Simulation summary

crystal	space group	system	experiment	theory	remark	result
monoclinic GaAgSeTe	Cm	-	-	rev-vdW-DF2	-	ΔHf -0.11 eV atom⁻¹
tetragonal GaPt5P	P4/mmm	-	-	PET-OMAD-S (machine-learned potential)	-	ΔHf -0.48 eV atom⁻¹
cubic Ag3NO4	P-43n	-	-	HSEsol	-	calculated lowest direct band-gap energy E_dir 1.504 eV
trigonal Zn3HgS4	P3m1	(0001) plane strained biaxially by +1.5%	-	LDA	-	me* 0.10 mₑ
rhombohedral Ru3Nb2	R-3m	using the Mo2Ru3 cell parameters	unstrained Ru3Nb2 (phase not stated): band gap = 0 eV (a metal, no gap)	RPBE	-	calculated band-gap energy 0.00 eV
hexagonal In4Se3S	P-6m2	-	-	PBE+D3(BJ)	-	me* 0.08 mₑ
Ni6Si2Ge	P-6	at 15 GPa	-	PBEsol	doubtful: the k-mesh, or the interpolation on it, may be too coarse	unit cell dimension a 6.358 Å; c lattice constant 2.643 Å; maximum distance from Ni to its first-shell neighbors 2.643 Å
rhombohedral Mg4TeSe3	R3m	-	-	PBE	-	direction-averaged hole mass mh (harmonic mean) 0.505 mₑ; shear modulus (VRH average) 15.05 GPa; Young's modulus (Voigt–Reuss–Hill average) 40.27 GPa; elastic stiffness c11 65.97 GPa; elastic stiffness c12 30.89 GPa